With r2SCAN+rVV10, we obtain for the (1 0 0) surface plane of HgCdOSe (#29) (16.7 Å thick film) (remark: doubtful: it includes the strain energy of another functional's geometry) a surface energy of 0.5 J/m².
Calculations on the neutral point defect Si_{Nb} in WNbGeSi3 (#99) (24 atoms per supercell, pure elements as reference) with MACE-MPA-0 (machine-learned potential) yield a formation energy of 3.6 eV.
Calculations on the point defect Ru_{Ir} (12-fold site) in Ir3Ge (#140) (Ru doping level: 16.7%) with r2SCAN meta-GGA yield a density of states within about 0.4 eV of the Fermi level of 0.785 states/eV per atom.
With r2SCAN+D3(BJ), we obtain for a 2D sheet of HfP2O6F2 (#164) (layer count 2) a cleavage energy of 0.3 J/m².
With r2SCAN meta-GGA, we obtain for the point defect Ru_{Ta} in TaZrN3 (#62) (1/8 substitution) a net spin moment of the cell of 0.969 μB and a largest spin moment on one atom of 0.436 μB.
Calculations on the (1 1 0) surface plane of PtRhMo (#107) (9.7 Å thick film) with DFT-LDA (remark: doubtful: it includes the strain energy of another functional's geometry) yield a surface energy of 3.1 J/m².
Calculations on the (11-20) surface plane of SnV2O6 (#162) (7.3 Å thick film) with r2SCAN meta-GGA yield an ionization energy of 6.3 eV.
With WC, we obtain for the point defect Re_{Mn} in MnCrV3 (#15) (1/6 substitution) a density of states within about 0.4 eV of the Fermi level of 0.794 states/eV per atom.
With r2SCAN meta-GGA, we obtain for the neutral point defect V_{O} (site 2 of 3) in ReCoSr2O6 (#14) (supercell size: 40 atoms) (remark: not the ground state; doubtful) a net spin moment of the cell of 8 μB and a largest spin moment on one atom of 2.540 μB.
With r2SCAN+D3(BJ), we obtain for the (1 0 0) surface plane of AuCuRb2Cl6 (#139) (3.5 Å thick film) an ionization energy of 5.5 eV.
With r2SCAN+SOC, we obtain for Ga2MgGeN4 (#121) a hole mass (harmonic mean over directions) of 0.559 m_e.
Calculations on the point defect F_{P} (5-fold site) in molybdenum diphosphide (#36) (1/24 substitution) with r2SCAN+SOC yield a density of states within about 0.4 eV of the Fermi level of 0.296 states/eV per atom.
With DFT (PBEsol), we obtain for InCuBa3 (#12) a calculated band gap of 0.0 eV.
With HSE06 hybrid DFT, we obtain for the (001) surface of Mg4In4Sn (I4/mmm) (4.4 Å film) (remark: doubtful: it includes the strain energy of another functional's geometry) a surface energy of 0.6 J/m².
Calculations on the point defect Au_{Ag} (3-fold site) in Ag3SiF7 (#8) (1/9 substitution) with WC yield a calculated widest gap near the Fermi level of 1.218 eV and a calculated gap between filled and empty levels of 1.218 eV.
Calculations on the (10-11) surface of hexagonal diamond Si (P63/mmc) (10.3 Å film, hydrogen-capped) with HSE12s yield a calculated smallest direct gap of 1.811 eV. In experiments on bulk Si (diamond structure, Fd-3m), the smallest direct gap is 3.35 eV (at Gamma point).
Calculations on the (1 0 0) surface plane of NiCs2Br5 (#107) (18.8 Å thick film) with r2SCAN meta-GGA yield a mean distance to the nearest neighbour of 2.720 Å, a distance between the film's outermost nuclei of 18.51 Å and a shortest distance between two atoms of 2.362 Å.
With r2SCAN meta-GGA, we obtain for AlGaIn4N6 (#143) a lattice constant a of 5.896 Å and a lattice constant c of 5.534 Å.
Calculations on a 2D sheet of Ti2Hf2Se7Te (#6) (layer count 2) with r2SCAN meta-GGA yield a density of states within about 0.2 eV of the Fermi level of 0.188 states/eV per atom.
Calculations on the point defect Te_{Nb} in 2H-niobium(IV) selenide (1/8 substitution) with DFT-LDA yield a density of states within about 0.4 eV of the Fermi level of 0.628 states/eV per atom.
Calculations on a neutral Sb vacancy in Ga3AlP3Sb (R3m) (32-atom cell) with BLYP (remark: doubtful: the moment doesn't fit the electron count, so bands are partly filled on this k-mesh) yield a net spin moment of the cell of 0.779 μB and a largest spin moment on one atom of 0.089 μB.
Calculations on the point defect Sb_{Cr} in A15 trichromium silicide (1/24 substitution) with TM yield a density of states within about 0.4 eV of the Fermi level of 0.735 states/eV per atom.
Calculations on NbRbCsCl4Br2 (#119) with DFT (PBEsol) yield a density of states within about 0.4 eV of the Fermi level of 0.785 states/eV per atom, a shear modulus (Hill average) of 6.85 GPa, a Young's modulus (Hill average) of 17.42 GPa, a highest zone-centre vibration of the computed cell of 314.6 cm⁻¹, an energy of mixing from Rb2NbCl4Br2 and Cs2NbCl4Br2 in the I4/mmm structure of 1.672 meV/atom and a Poisson's ratio (Hill average) of 0.272.
Calculations on the neutral point defect Ti_{Ge} (next to 5 Ge, 2 Mo and 3 Ti) in Mo2TiGe6 (#21) (supercell size: 36 atoms) with DFT (PBEsol) yield a density of states within about 0.4 eV of the Fermi level of 0.408 states/eV per atom.
With r2SCAN meta-GGA, we obtain for the (0001) surface plane of Rh3Ta (#166) (17.7 Å thick film) a work function of 4.9 eV.
With DFT (PBEsol), we obtain for the (1 0 0) surface plane of neptunium (#129) (11.4 Å thick film) a work function of 3.6 eV.
Calculations on SnCs2Br4I2 (#139) with DFT (PBEsol) yield a volume of 38 Å³ per atom.
Calculations on the neutral point defect H_{i} in AuBa2P (#166) (supercell size: 28 atoms) with r2SCAN+D3(BJ)-ATM (remark: doubtful) yield a net spin moment of the cell of 0.247 μB and a largest spin moment on one atom of 0.009 μB.
Calculations on the (0 1 0) surface plane of NiRb2S2 (#71) (10.7 Å thick film) with HISS yield a calculated band gap of 1.7 eV.
With DFT (PBEsol), we obtain for the (010) surface of NbWPd2Si2 (P21/m) (3.7 Å film) a work function of 4.7 eV.
Calculations on the point defect S_{N} in Cd2OsC6N6 (#162) (1/18 substitution) with DFT (PBEsol) yield a net spin moment of the cell of 1 μB and a largest spin moment on one atom of 0.262 μB.
Calculations on the (0 1 0) surface plane of Bi2Rh2Sr (#11) (9.5 Å thick film) with DFT (PBEsol) (remark: doubtful: the cells may differ in a second way, such as a distortion that only some of them made, so their differences needn't come from the stated change) yield a surface energy of 0.8 J/m².